Calculated properties

## YSc2AlC in P4/mmm, neutral Y antisite on the Al site (YAl), 30-atom supercell, referenced to the pure elements
PBEsol results
formation energy: 3.16 eV

## TiCuAl2 in R-3m
HSE06 results
remark: doubtful: it includes the strain energy of another functional's geometry
formation energy: -0.04 eV/atom

## Pd6CuZn2(100) surface in Fmmm, 6.0-Å-thick slab
HSEsol results
remark: doubtful: it includes the strain energy of another functional's geometry
surface energy: 1.67 J/m2

## BaNi3(11-20) surface in R-3m, 4.1-Å-thick slab
r2SCAN results
work function: 3.32 eV

## Zn2Ga2Al3 in P-1, neutral Al vacancy defect (VAl) (next to 6 Al, 3 Ga and 3 Zn), supercell of 28 atoms
LDA results
density of states within about 0.4 eV of the Fermi level: 0.373 states/eV per atom

## TiMnFe4 in F-43m
optB88-vdW results
density of states within about 0.4 eV of the Fermi level: 1.054 states/eV per atom
spin polarisation near the Fermi level: 7.58 %
largest spin moment on one atom: 3.177 μB

## Ta3Mo3CN5 in P2
PET-OMAD-S (machine-learned potential) results
formation energy: -0.89 eV/atom

## CoGeTe(001) surface in Pbca, 16.5-Å-thick slab
HSE06 results
theoretical band gap: 0.80 eV
experimental value: bulk CoGeTe (orthorhombic, Pbca): band gap 0.6 eV (approximate)

## FeTlO3 in R-3
LDA results
remark: not the ground state
density of states within about 0.4 eV of the Fermi level: 0.469 states/eV per atom
spin polarisation near the Fermi level: -16.00 %
largest spin moment on one atom: 1.882 μB

## TiTaCu(100) surface in P4/nmm, 6.4-Å-thick slab
EAM (force field) results
surface energy: 1.87 J/m2

## Pd3In7 in Im-3m, Sb substitutional on Pd (SbPd), 1 of 12 replaced
MACE-MPA-0 (machine-learned potential) results
substitution energy: 1.79 eV

## RbTaSBr4 in C2, neutral Br vacancy defect (VBr) (3-fold site), supercell of 28 atoms
HSE06+D3(BJ) results
theoretical widest gap near the Fermi level: 2.088 eV
theoretical gap between filled and empty levels: 0.636 eV
net spin moment of the cell: 1 μB
largest spin moment on one atom: 0.416 μB

## AgP2F12 in P-1, atomically thin sheet, 2-layer
rVV10 results
remark: doubtful: the average over energy may be far from the value at the Fermi level itself, and can even change the other way
density of states within about 0.2 eV of the Fermi level: 0.370 states/eV per atom

## Y2FeIr4P3 in C222, Co substitutional on Ir (CoIr) (site 2 of 3), 1 of 12 replaced
r2SCAN results
substitution energy: 0.50 eV

## V5Se4 in I4/m, Cu substitutional on vanadium (Cu_V) (7-fold site), 1 of 15 replaced
r2SCAN results
substitution energy: 1.05 eV

## LuCu6O8 in I4/mmm
BEEF-vdW results
density of states within about 0.4 eV of the Fermi level: 0.478 states/eV per atom